Calculated properties

| Compound | Space group | System | Theory | Remark | Result | expt. |
|---|---|---|---|---|---|---|
| Sr3CaSe8 | P2, no. 3 | uniaxial strain ε = +1.6% along [001] | HSE06 | - | cell parameter a 8.745 Å; length of lattice vector b 4.669 Å; cell length c 9.410 Å; calculated density 4.514 g/cm³; mean nearest-neighbour distance 2.652 Å; smallest first-neighbour distance of selenium 2.409 Å | - |
| NaH2N | C2, no. 5 | - | PBEsol | - | cell parameter a 5.184 Å; length of lattice vector b 4.825 Å; cell length c 3.565 Å; calculated density 1.625 g/cm³; mean nearest-neighbour distance 1.365 Å; conventional unit-cell parameter β 116.6 degrees | NaH2N (Fddd): density = 1.35 g/cm³ |
| KNa2Bi | Fm-3m, no. 225 | - | PET-OMat-S (machine-learned potential) | - | K0 16 GPa | - |
| CsNa2BiBr6 | R3 | -1.2% biaxial strain in the (0001) plane | r2SCAN | - | lattice strain perpendicular to the (0001) planes 1.121 % | - |
| TaRhNi4 | F-43m, no. 216 | +1.5% biaxial strain in (001), no Poisson relaxation | PBEsol | - | D(E) averaged from about 0.2 eV below to about 0.2 eV above EF 1.171 states/eV per atom; average in-plane stress (tensile positive) 8.323 GPa | - |
| Sc2CS | R3m, no. 160 | ε_biax = -1% in the (0001) plane | PBEsol | - | atomic volume 14.7 Å³/atom | - |
| TaPtAl | Imma, no. 74 | - | r2SCAN+rVV10 | - | computed VBM–CBM gap 0.00 eV | - |
| Ti2WNi | P4/mmm | - | r2SCAN+rVV10 | - | formation enthalpy -0.19 eV/atom | - |
| Na2LiIrBr6 | P-3m1, no. 164 | - | r2SCAN | - | me* 0.98 mₑ | - |
| SrMgZn2Ge2 | P-3m1 | -2.4% biaxial strain in the (0001) plane | PET-MAD-S 1.6 (machine-learned potential) | without LO-TO splitting | highest-frequency Γ mode without LO–TO splitting 245 cm^-1 | - |
| WPd2 | I4/mmm, no. 139 | - | PET-OMAD-S (machine-learned potential) | - | lowest ω_opt(Γ) (< 0 if imaginary) 126.6 cm^-1 | - |
| InGa3P2Sb2 | Pm, no. 6 | - | vdW-DF3-opt2 | doubtful: it includes the strain energy of another functional's geometry | formation enthalpy -0.14 eV/atom | - |
| LiAgS | F-43m, no. 216 | - | M11-L | - | me* 0.18 mₑ | - |
| LaPtP | P-6m2 | - | r2SCAN | - | atomic volume 21.2 Å³/atom | - |
| TaRu3In2 | P4/mmm, no. 123 | - | PBEsol | - | computed VBM–CBM gap 0.00 eV | - |
| KScCdF6 | P312, no. 149 | - | PET-MAD-S 1.6 (machine-learned potential) | - | formation enthalpy -3.42 eV/atom | - |